DFT results

| formula | space group | theory | reflectance (λ = 450 nm) [%] | reflectance (λ = 550 nm) [%] | reflectance (λ = 633 nm) [%] | reflectance (λ = 650 nm) [%] |
|---|---|---|---|---|---|---|
| Rb2TlSb2 | C2/m | r²SCAN+rVV10 | 33 | 31 | 29 | 29 |